crystal & space group & theory & result \\
\hline
FeNiO2F & Pnma, #62 & r2SCAN+rVV10 & volume per atom 10.4 Å3/atom \\
VFeCaO5 & P2_12_12_1, #19 & DFT (r2SCAN) & site magnetic moment (max.) 3.64 Bohr magnetons; μ_0M_s 0.00 T; energetic preference for ferromagnetism over the lowest-lying alternative ordering -136 meV per magnetic atom \\